DFT results

* 4H-silicon carbide, complex formed by vanadium substituting for Si and the C vacancy, 4H polytype, charge +2, spin 1/2, on the hexagonal site of C and the quasi-cubic site of Si, about Cs symmetry, nucleus: V with 3 C at 1.93 to 2.06 Å, part of the defect and with the most spin: DFT-HSE06 net unpaired spin inside the atomic Voronoi polyhedron 1.061 electrons, spin-up minus spin-down s occupation in the atom's PAW sphere 0.010 electrons, atomic p spin population ρp (PAW sphere) 0.001 electrons, d-projected spin magnetization within the atom's PAW sphere 0.988 electrons
* polar orthorhombic hafnium oxide (space group Pca21, no. 29), Si_{Hf}–V_{O} pair, charge -3, spin 1/2, on the O site with 3 Hf at a mean 2.10 Å, about C1 symmetry, nucleus: Hf with 6 O at 2.03 to 2.23 Å, 3.14 Å from the atom with the most spin: PBEsol on HSE06 geometries (remark: the electron may be partly the host's own) net unpaired spin inside the atomic Voronoi polyhedron 0.210 electrons